Computed values

DFT-PBEsol gives a two-dimensional crystal of GaInSeTe [R3m] (number of layers: 1) (remark: doubtful) an electron affinity χ of 4.22 eV.

DFT-PBEsol predicts that a neutral Sb-on-Ga antisite defect in CuAu-ordered In0.5Ga0.5Sb (32-atom supercell, elemental reference states) has a defect formation enthalpy ΔHf of 1.44 eV.

PBE+D3(BJ) gives a Sn atom occupying a Ga lattice site (site 2 of 2) in indium gallium selenide In2GaSe3 [P1] (1 of 6 replaced) an energy of substitution of 1.24 eV.

HSE06@PBE predicts that GaAl4Sb5 [Imm2] has a computed bandgap energy of 1.51 eV. Experimentally, Al0.8Ga0.2Sb (alloy, F-43m) has a band gap of 1.49 eV (300 K, cast ingot, p-type 8.6e17 to 2.8e18 cm-3, optical).

DFT (LDA) predicts that the L12 Fe3Al (111) surface [Pm-3m] (d_slab = 8.3 Å) has a DOS near EF (about ±0.2 eV) of 0.875 states/eV per atom, a DOS spin polarization near EF of -51.34 % and a largest local magnetic moment (spin contribution) of 2.508 μ_B.

DFT-PBEsol predicts that the (10-10) face of Co-Cu compound Co2Cu [P-3m1] (d_slab = 4.3 Å) has a surface energy per unit area of 2.61 J m-2.

DFT-PBE gives CuLiAg2Lu4S8 [Cm] a harmonic mean of the directional hole effective masses of 0.586 m_0.

DFT-PBEsol gives the (100) face of sodium zinc antimonide (NaZnSb) [P4/nmm] (d_slab = 8.8 Å) an ionization energy of 3.41 eV.

DFT-PBE predicts that the δ-titanium nitride (001) surface (d_slab = 6.4 Å) has a ⟨dNN⟩ of 2.060 Å, an extent of the slab's atomic coordinates along the surface normal of 4.376 Å and a shortest interatomic distance d_min of 1.990 Å.

DFT-PBE gives the (001) face of Mn-Fe-Co compound MnFe2Co2 [C2/m] (d_slab = 4.5 Å) a ⟨dNN⟩ of 2.372 Å, an extent of the slab's atomic coordinates along the surface normal of 3.371 Å and a shortest interatomic distance d_min of 2.346 Å.

PET-OMAD-S (machine-learned potential) gives the niobium tungsten silicide NbW2Si6 [Fmmm] a Hill shear modulus of 148.0 GPa and an isotropic Young's modulus in the Voigt–Reuss–Hill (VRH) scheme of 354.6 GPa.

DFT-PBEsol gives the (100) surface of VNbSe4 [Cmmm] (13.0 Å film) a DOS near EF (about ±0.2 eV) of 0.737 states/eV per atom, a DOS spin polarization near EF of 7.77 % and a largest local magnetic moment (spin contribution) of 0.786 μ_B.

PET-OMAD-S+D3(BJ) (machine-learned potential) gives Ga2Al3P2As3 [Imm2] a V/N of 21.2 Å³ per atom.

DFT-PBEsol predicts that the (110) face of osmium cobalt antimonide OsCoSb4 [P2/m] (d_slab = 8.5 Å) (remark: doubtful: it includes the strain energy of another functional's geometry) has a surface energy per unit area of 1.16 J m-2.

SevenNet-0 (machine-learned potential) gives the (10-10) surface of wurtzite ZnSe [P63mc] (13.8 Å film) a surface energy per unit area of 0.31 J m-2. Measurements on ZnSe (F-43m) find a surface energy of 0.6 J/m² ((110) face, fracture energy, fracture experiments).

DFT-PBE predicts that the TiHfGe2Si2 (100) surface [C2] (d_slab = 4.4 Å) has a ⟨dNN⟩ of 2.555 Å, an extent of the slab's atomic coordinates along the surface normal of 3.031 Å and a shortest interatomic distance d_min of 2.502 Å.

DFT-PBE gives the Hg2As3I (001) surface [C2/c] (d_slab = 4.2 Å) an electron affinity χ of 3.79 eV.

revPBE predicts that a Pb atom occupying a Ga lattice site (site 2 of 2) in indium gallium aluminum nitride InGa2Al3N6 [P1] (1 of 4 replaced) (remark: doubtful: it includes the strain energy of another functional's geometry) has an energy of substitution of 4.63 eV.

DFT-PBE gives the Hg3Cd2Se2Te3 (100) surface [Imm2] (d_slab = 6.8 Å) an electron affinity χ of 3.95 eV.

rev-vdW-DF2 predicts that TiW [Cmmm] has a DOS near EF (about ±0.2 eV) of 1.395 states/eV per atom and a Fermi-surface average of vF of 4.107 10⁵ m/s.

DFT-PBE predicts that the HgPb3SeTe3 (010) surface [Amm2] (d_slab = 6.1 Å) has an ionization energy of 4.39 eV.

PBE+D3(BJ) gives Ga2AlB2P5 [R3m] (remark: doubtful) an average electron effective mass of 0.44 m_0.

DFT-PBE gives the cobalt nickel silicide CoNiSi4 [P4/mmm] (remark: doubtful: it includes the strain energy of another functional's geometry) a formation energy of -0.44 eV/atom.

r²SCAN+rVV10 predicts that a two-dimensional crystal of cadmium chloride (CdCl2) [P-4m2] (3-layer) has an electron affinity χ of 4.46 eV.